First-principles data

DFT-LDA run on tetragonal cuprous mercuric iodide, (100) in-plane biaxial strain of -2.4% finished: hole effective mass m_h* harmonically averaged over directions = 0.362 mₑ, ΔE vs. the undeformed cell = 3.087 meV/atom, average in-plane stress (σ_xx + σ_yy)/2 (tensile > 0) = -0.734 GPa
CHGNet 0.3.0 (machine-learned potential) run on Sr₂CuCl₄I₂ in No. 139, at a pressure of 1.5 GPa finished: mean atomic volume = 29.8 Å^3/atom
SevenNet-0 (machine-learned potential) run on L12 yttrium trialuminide finished: mean atomic volume = 19.4 Å^3/atom
DFT (PBE) run on ordered Cd₀.₅Zn₀.₅O in No. 26 finished: mean atomic volume = 14.6 Å^3/atom